Calculated properties

Calculations on CsCl-type RbBr [Pm-3m] (+1.5% uniaxial strain along [110]) with SevenNet-l3i5+D3(BJ) (machine-learned potential) yield an energy relative to the unstrained cell of 0.477 meV/atom and a uniaxial stress, positive in tension of 0.287 GPa.
Calculations on RuCu3 [P4/mmm] (+4.5% shear strain between [110] and [001]) with PET-OMAD-S (machine-learned potential) yield an energy relative to the unstrained cell of 7.139 meV/atom and a shear stress of 4.260 GPa.
With SevenNet-0 (machine-learned potential), we obtain for Zr4ZnGeC2 [P-6m2] (+2.4% uniaxial strain along [11-20], other dimensions held) an energy relative to the unstrained cell of 5.389 meV/atom and a uniaxial stress, positive in tension of 4.150 GPa.
With DFT-PBEsol, we obtain for YSc2InN4 [I-4m2] (+0.75% biaxial strain in the (001) plane) an energy relative to the unstrained cell of 1.462 meV/atom and a mean in-plane stress, positive in tension of 2.666 GPa.
With PET-OMAD-S (machine-learned potential), we obtain for GeSiN2O [P2_1] (-0.75% biaxial strain in the (100) plane) an energy relative to the unstrained cell of 0.998 meV/atom and a mean in-plane stress, positive in tension of -1.701 GPa.
With DFT-PBE, we obtain for La2Ru3Fe3Si4 [P2/m] (-1.5% uniaxial strain along [010], other dimensions held) (remark: doubtful) an energy relative to the unstrained cell of 2.673 meV/atom.
With MACE-MPA-0+D3(BJ) (machine-learned potential), we obtain for gray selenium (Se) (-2.4% biaxial strain in the (0001) plane) (remark: doubtful: it relaxed to a cell whose proportions differ from the given one's by over 8%) an energy relative to the unstrained cell of 2.377 meV/atom and a mean in-plane stress, positive in tension of -0.548 GPa.
Calculations on PbGeTi2O6 [I4mm] (-1% biaxial strain in the (001) plane) with PET-OMat-S (machine-learned potential) yield an energy relative to the unstrained cell of 1.485 meV/atom and a mean in-plane stress, positive in tension of -1.712 GPa.
With DFT-PBE, we obtain for zinc-blende Si0.5Ge0.5 (+5.4% shear strain between [110] and [001]) an energy relative to the unstrained cell of 13.44 meV/atom and a shear stress of 3.600 GPa.
With PET-OMAD-S (machine-learned potential), we obtain for CaPbTi2O6 [P4mm] (-2.4% uniaxial strain along [110]) an energy relative to the unstrained cell of 3.539 meV/atom and a uniaxial stress, positive in tension of -3.459 GPa.
Calculations on MnPtTe2 [Pmma] (-1% uniaxial strain along [100]) with PET-OMat-S (machine-learned potential) yield an energy relative to the unstrained cell of 0.694 meV/atom and a uniaxial stress, positive in tension of -1.002 GPa.
Calculations on Ga4TeSe2S [R3m] (+4.5% biaxial strain in the (0001) plane, other dimensions held) with PBE+D3(BJ) yield an energy relative to the unstrained cell of 30.59 meV/atom and a mean in-plane stress, positive in tension of 4.090 GPa.
Calculations on AsF5 [I4/m] (+1.6% biaxial strain in the (001) plane, other dimensions held) with r2SCAN+D4 yield an energy relative to the unstrained cell of 0.476 meV/atom and a mean in-plane stress, positive in tension of 0.353 GPa.
With AM05, we obtain for SiC [R-3m] (+1.6% uniaxial strain along [11-20]) an energy relative to the unstrained cell of 3.766 meV/atom and a uniaxial stress, positive in tension of 6.740 GPa.
Calculations on InGa2Al3N6 [P3m1] (-2.4% biaxial strain in the (10-10) plane) with DFT-PBE yield an energy relative to the unstrained cell of 15.55 meV/atom and a mean in-plane stress, positive in tension of -8.926 GPa.
Calculations on Sr3CrN3 [P6_3/m] (+3% uniaxial strain along [1-100], other dimensions held) with PET-OMat-S (machine-learned potential) yield an energy relative to the unstrained cell of 2.833 meV/atom and a uniaxial stress, positive in tension of 1.356 GPa.
With DFT (LDA), we obtain for rock-salt PbTe (+2% biaxial strain in the (001) plane, other dimensions held) an energy relative to the unstrained cell of 10.53 meV/atom and a mean in-plane stress, positive in tension of 2.487 GPa.
Calculations on Mg2SnGeO6 [Cm] (+0.8% biaxial strain in the (100) plane) with MACE-MPA-0 (machine-learned potential) yield an energy relative to the unstrained cell of 0.861 meV/atom and a mean in-plane stress, positive in tension of 1.399 GPa.
Calculations on MoSeTe [P-6m2] (+1.2% biaxial strain in the (0001) plane) with rev-vdW-DF2 yield an energy relative to the unstrained cell of 3.465 meV/atom and a mean in-plane stress, positive in tension of 2.081 GPa.
With PET-OMat-S (machine-learned potential), we obtain for Fe3Ni5 [Pmm2] (+1% biaxial strain in the (001) plane) an energy relative to the unstrained cell of 2.328 meV/atom and a mean in-plane stress, positive in tension of 3.304 GPa.
Calculations on ordered Ge0.75Si0.25 [C2/m] (-3% biaxial strain in the (001) plane, other dimensions held) with GFN1-xTB (tight binding) yield an energy relative to the unstrained cell of 24.75 meV/atom and a mean in-plane stress, positive in tension of -5.983 GPa.
Calculations on GaP [R-3m] (+1.2% biaxial strain in the (0001) plane) with MACE-MPA-0 (machine-learned potential) yield an energy relative to the unstrained cell of 3.313 meV/atom and a mean in-plane stress, positive in tension of 2.037 GPa.
With PET-MAD-S 1.6 (machine-learned potential), we obtain for PdAu [R-3m] (+3.6% biaxial strain in the (10-10) plane) an energy relative to the unstrained cell of 17.84 meV/atom and a mean in-plane stress, positive in tension of 5.024 GPa.
With PET-OMat-S (machine-learned potential), we obtain for cubic perovskite CsHgF3 (+2.4% biaxial strain in the (001) plane, other dimensions held) an energy relative to the unstrained cell of 7.580 meV/atom and a mean in-plane stress, positive in tension of 2.316 GPa.